OFR2 gives Lu substituting for Sc (next to 4 As and 2 Se) in Sc5As2Se2 (Cmce) (1 in 20) a mean density of states in a window of roughly ±0.4 eV centred on EF of 0.777 states/eV per atom.
HSE06 predicts that Ru2Co3Ni5 (P3m1, #156) has a mean density of states in a window of roughly ±0.4 eV centred on EF of 0.517 states/eV per atom, a near-EF spin polarization of -38.80 % and a largest atomic spin magnetic moment of 2.184 Bohr magnetons.
PBEsol gives Pd substituting for Rh in Fe4RhNi3 (Pmma) (1 in 4) a mean density of states in a window of roughly ±0.4 eV centred on EF of 1.065 states/eV per atom, a near-EF spin polarization of -15.01 %, a cell spin magnetic moment of 50.35 Bohr magnetons and a largest atomic spin magnetic moment of 2.659 Bohr magnetons.
AM05 predicts that Ti6Nb3FeCo2 (Cmmm, #65) has a theoretical Eg of 0.00 eV.
PET-OMat-S (machine-learned potential) predicts that a sheet of HfZrS3Te (Pm, #6) (thickness 1 layer) (remark: doubtful: it includes the strain energy of another functional's geometry) has a ΔHf of -1.39 eV/atom.
PBEsol gives NaCl-type SnSe a cell parameter a of 5.944 angstrom. In experiments on it, a = 6.02 Å (cF8).
PBEsol predicts that Sc6Sn2O (P-3m1, #164) (remark: without LO-TO splitting) has a highest optical phonon frequency at Γ of 410 cm^-1.
HSEsol predicts that a (11-20) slab of VPdS2 (P-6m2, #187) (t_film = 6.1 Å) has a work function φ of 4.96 eV.
HSE06 predicts that the (100) surface of La3Ir (Pnma) (3.7 Å film) has a work function φ of 2.54 eV.
MACE-MPA-0 (machine-learned potential) predicts that S substituting for O in Li2O (P42/mnm) (1 in 8) has a substitutional energy of 2.56 eV.
PBEsol+D3(BJ)-ATM gives neutral Sb(Br) in Ca3SbBr3 (Pm-3m, #221) (28-atom supercell) (remark: doubtful: the moment doesn't fit the electron count, so bands are partly filled on this k-mesh) a cell spin magnetic moment of 1.852 Bohr magnetons and a largest atomic spin magnetic moment of 0.797 Bohr magnetons.
PBEsol+DMFT gives FeCo4Ni4 (I4/mmm, #139) a maximum dynamically screened moment of a d shell in the paramagnetic state of 2.246 Bohr magnetons and a max. instantaneous d moment of 2.599 Bohr magnetons.
HSE06 gives P(N) in Zr3SnN (Cmcm, #63) (1 of 6 replaced) a substitutional energy of 1.05 eV.
HSE06 gives the (10-10) surface of Y3PdAl3Si2 (P-62m) (17.8 Å film) a work function φ of 2.85 eV.
PBEsol gives a (10-10) film of ScRuIn (film thickness ~11 Å, plane indexed on the ordered lattice, Si replacing the outermost In atoms) a work function φ of 4.21 eV.
SCAN+rVV10 predicts that a neutral F interstitial in Cu2GaAlO4 (Pmma) (32-atom cell, from the pure elements) (remark: doubtful: it includes the strain energy of another functional's geometry) has a formation energy of -2.03 eV.
HSE12 predicts that Pd(Cu) (site 2 of 5) in SrZrCu10 (Pmmm, #47) (1 of 20 replaced) has a mean density of states in a window of roughly ±0.4 eV centred on EF of 0.368 states/eV per atom.
mTASK gives a (010) slab of BaIn4Sb2 (C2/m, #12) (t_film = 12.7 Å) a mean density of states in a window of roughly ±0.2 eV centred on EF of 0.304 states/eV per atom.
PBEsol gives neutral V(Ca) in CaCu2Zn3 (P6/mmm, #191) (36-atom supercell) a mean density of states in a window of roughly ±0.4 eV centred on EF of 0.430 states/eV per atom.
BEEF-vdW gives B(C) (next to 3 Mo and 3 Ti) in Ti5Mo3C2N2 (C2, #5) (1 of 6 replaced) a substitutional energy of 0.60 eV.
HSE12 predicts that the (001) surface of LaBiO4 (C2/c) (8.3 Å film) has a theoretical Eg^dir of 2.864 eV.
HSE06 gives the (100) surface of Rh4Ni5 (I4/mmm) (3.9 Å film) a magnetic moment of 1.18 μB/atom.
rev-vdW-DF2 gives a neutral Ba vacancy (next to 8 Ba, 3 Ge and 4 Sn) in Ba2SnGe (P21/m) (32-atom cell) a mean density of states in a window of roughly ±0.4 eV centred on EF of 0.452 states/eV per atom.
DD-r2SCANH gives neutral V(Cl) in CsCdTlCl6 (P312, #149) (27-atom supercell) (remark: doubtful) a theoretical widest DOS gap near the Fermi level EF of 2.723 eV.
vdW-DF2 predicts that the (100) surface of Ag8In (I4/mmm) (13.0 Å film) (remark: doubtful: it includes the strain energy of another functional's geometry) has a surface energy per unit area of 0.72 J/m².
PBEsol gives Sn2HgO2Cl2 (C2/m) a ⟨ε∞⟩ of 5.776 and a n_avg (long-wavelength limit, mean over directions) of 2.403.
PBEsol gives Ag7Cu2 (C2/m, #12) a θD^el of 247.4 K.
PBEsol gives V substituting for In in Nb3In (Pm-3n) (1 in 8) a mean density of states in a window of roughly ±0.4 eV centred on EF of 1.184 states/eV per atom.
SevenNet-0 (machine-learned potential) predicts that Pt4Ni5 (I4/mmm, #139) (remark: without LO-TO splitting) has a highest optical phonon frequency at Γ of 256 cm^-1.
r²SCAN gives a (10-10) slab of WRh5 (P-62m, #189) (t_film = 4.1 Å) a mean density of states in a window of roughly ±0.2 eV centred on EF of 1.494 states/eV per atom.
r²SCAN gives Ti(Zr) (17-fold site) in Zr5CSb3 (P6_3/mcm, #193) (1 of 20 replaced) a substitutional energy of 0.71 eV.
RS-DDH predicts that neutral Zn(Ti) in ZnTiN2 (I-42d, #122) (40-atom supercell) has a theoretical widest DOS gap near the Fermi level EF of 2.257 eV, a theoretical energy gap between occupied and unoccupied states of 0.112 eV, a cell spin magnetic moment of 2 Bohr magnetons and a largest atomic spin magnetic moment of 0.274 Bohr magnetons.